compound; space group; functional; incompressibility [GPa]
IrCu2Al3; P4/mmm; PET-OMat-S (machine-learned potential); 147